Calculated properties

PBE0-D3(BJ)//ωB97X-D3(BJ) predicts that the gas-phase dissociation BMe3(AsH3) → BMe2(AsH3) + CH3 (remark: not checked against measurements) has a bond dissociation energy at 0 K of 3.73 eV. rev-vdW-DF2 on r2SCAN+rVV10 geometries predicts that the reaction Si-O + H2O → Si-OH + H-O of one molecule with one Si-O bond in SiOₓ (amorphous, x = 1.75, cell formula Si40O70) (a single typical 1.62 Å bond between the attacked Si (bound to 4 O) and the leaving O (bound to 2 Si, bond angle 127°)) (remark: the same calculation in r2SCAN+rVV10 missed its lab check on reaction energies; the glass is a bond-switching model) has a reaction energy (from the free gas and the empty glass, negative if favourable) of 0.64 eV. RPBE//rev-vdW-DF2 gives CCCC(ads) → 2 C2(ads) on PtSi(011) (Si termination, cell axes b < a < c) an activation barrier from the adsorbed reactant of 3.30 eV. harmonic transition-state theory on rev-vdW-DF2 predicts that the reaction Ru(Cp)* + O* → Ru(cyclo[CCHCHCHCH])* + OH* on Ru(10-11) (remark: this method missed its lab check on barriers) has a log10 of the forward rate constant in s⁻¹ (200 °C, per site at unit coverages) of -3.1, a log10 of the forward rate constant in s⁻¹ (300 °C, per site at unit coverages) of -0.4, a log10 of the forward rate constant in s⁻¹ (400 °C, per site at unit coverages) of 1.4 and a log10 of the backward rate constant in s⁻¹ (300 °C, per site at unit coverages) of 3.5. DFT (r2SCAN) predicts that the Σ29 (730)[001] symmetric tilt grain boundary in bcc Nb (remark: may depend on the cell's size) has a shortest Nb-Nb distance of 2.55 Å. optB88-vdW//rev-vdW-DF2 gives RuCl2(CO)3(a) + Al(a) → RuCl(CO)3(a) + AlCl(a) on RuAl(100) (Al-terminated) (remark: the same calculation in rev-vdW-DF2 missed its lab check; a lower minimum lies just before the saddle; the top lies below the separated reactants or products) an activation barrier from the separately adsorbed reactants of -0.11 eV. DD-PBE0 predicts that F_O in amorphous In-Ga oxide (In:Ga = 3:1) (averaged across sites, E_F at the CBM, relative to half the F2 and half the O2 energies) (remark: a learned potential made the glass; not checked against measurements; some sites trap no further electrons) has a formation energy (charge +1) of -0.79 eV. HISS predicts that the point defect H_i in baddeleyite-type hafnia (spin magnetic moments of 0 and 1 μB in charge states +1 and 0, respectively, metastable in charge state 0) (remark: one charge is never the lowest (negative U)) has a mass-weighted displacement ΔQ between the charge states (+1/0) of 2.44 amu^½ Å and a largest displacement of an atom between the charge states (+1/0) of 0.20 Å.